First-principles data

r2SCAN+rVV10 gives PuCl4F (I4/m) a nearest neighbours (Pu–F) of 2.22 Å and a nearest neighbours (Pu–Cl) of 2.46 Å.